cubic strontium titanate (space group Pm-3m) by DFT-PBEsol -> ΔEf -3.24 eV/atom; vs expt.: formation enthalpy = -1672.4 kJ/mol (298 K)
TaWS2Se2 (space group P-6m2) by PBE+D3(BJ) -> ΔEf -0.82 eV/atom
BaMgS2O7 (space group Ama2) by DFT-PBEsol (remark: doubtful: it includes the strain energy of another functional's geometry) -> ΔEf -1.81 eV/atom
2H-SiC (space group P63mc), started as wurtzite by DFT-PBEsol (remark: doubtful: it includes the strain energy of another functional's geometry) -> ΔEf -0.27 eV/atom; vs expt.: SiC (phase not stated): formation enthalpy = -15 kcal/mol (298 K)
Tl2ClI (space group Amm2) by DFT-PBEsol -> ΔEf -0.82 eV/atom
V6SiAs (space group Pm-3) by revPBE (remark: doubtful: it includes the strain energy of another functional's geometry) -> ΔEf -0.45 eV/atom
HfZrH4 (space group Fd-3m) by DFT (LDA) (remark: doubtful: it includes the strain energy of another functional's geometry) -> ΔEf -0.72 eV/atom
HfWSi4 (space group F222) by DFT-PBE (remark: doubtful: it includes the strain energy of another functional's geometry) -> ΔEf -0.35 eV/atom
Ta4CN (space group P-3) by PET-MAD-S 1.6 (machine-learned potential) -> ΔEf -0.89 eV/atom
CoNi3W8 (space group Pm-3m) by SevenNet-0 (machine-learned potential) -> ΔEf 0.53 eV/atom
Pt3Ag3Si2 (space group Pmmm) by DFT (LDA) -> ΔEf -0.13 eV/atom
nickel monoaluminide (space group P4/nmm) by PET-OMat-S (machine-learned potential) -> ΔEf -0.43 eV/atom; vs expt.: NiAl (B2, Pm-3m): formation enthalpy = -120 kJ/mol
Mg2YTaO6 (space group P4/mmm) by SevenNet-l3i5 (machine-learned potential) -> ΔEf -2.24 eV/atom
NbTaLi2O6 (space group Pmm2) by DFT (LDA) (remark: doubtful: it includes the strain energy of another functional's geometry) -> ΔEf -2.89 eV/atom
AlGaIn2O6 (space group R3) by MACE-MPA-0+D3(BJ) (machine-learned potential) -> ΔEf -2.20 eV/atom
AgCoC2 (space group Amm2) by DFT-PBE -> ΔEf 0.96 eV/atom